Calculated properties

α-cristobalite SiO₂(101) at a coverage of 4.9 F/nm², one impact of a neutral 50 eV Ar atom, incident along the normal, on a line that passes 0.67 Å from F 0.9 Å above the top and 1.21 Å from Si 0.6 Å below the top, slab at 0 K, at the moment of the greatest force on the projectile; HSE06 on r2SCAN geometries (remark: not checked against measurements; one trajectory, not a mean); potential energy relative to the slab at rest and the projectile at infinity: 16.04 eV